## orthorhombic InPt₄Ni₃ (Pmmm, #47)
OFR2 results
net magnetic moment μ: 0.38 μ_B/atom

## TiRu4Si2Ge (Pmmm)
DFT-r2SCAN results
K0: 255 GPa

## tetragonal Al₄RuFeNi₂La₂ (P-4m2, #115)
PBEsol+DMFT results
max. long-lived d moment (PM state): 1.485 μ_B
maximum instantaneous local moment of a d shell: 2.149 μ_B
quasiparticle mass enhancement: 1.889

## rhombohedral W₄V₉ (R-3m, #166), neutral W vacancy (16-fold site), 52-atom supercell, V-rich conditions
DFT-HSE06 results
remark: doubtful: it includes the strain energy of another functional's geometry
defect formation energy: 6.36 eV

## monoclinic Ga₂CdZn₂La₂ (C2/m, #12)
DFT-r2SCAN results
transverse acoustic velocity vT in polycrystalline form: 2.149 km s⁻¹
Debye characteristic temperature from elastic data: 252.7 K

## trigonal Sn₃Ge₃Se₅Te (P3m1, #156), neutral Se self-interstitial, supercell size: 36 atoms, reference: pure elements
MACE-MPA-0 (machine-learned potential) results
defect formation energy: 0.80 eV

## AgCu2Al4 (R-3m), (10-11) surface, 12.0 Å film
SG4 results
remark: doubtful: it includes the strain energy of another functional's geometry
surface energy: 1.31 J m⁻²

## BiSbSeTe2, sheet
WC results
remark: doubtful
electron affinity: 4.41 eV

## tetragonal Pb₇SeTe₆ (I4/mmm, #139), neutral Te on the Pb site (site 2 of 4), 28-atom supercell
vdW-DF2 results
calculated electronic gap between occupied and empty levels: 0.000 eV

## monoclinic Si₂GeO₆ (C2, #5)
MACE-MPA-0 (machine-learned potential) results
volume: 13.6 Å3/atom

## orthorhombic Y₂SSe₂ (Immm, #71)
DFT-r2SCAN results
electron effective mass: 0.45 m_e

## trigonal Co₇Rh₅ (P3m1, #156)
PET-OMat-S (machine-learned potential) results
elastic stiffness c44: 87.52 GPa
VRH Poisson's ratio: 0.236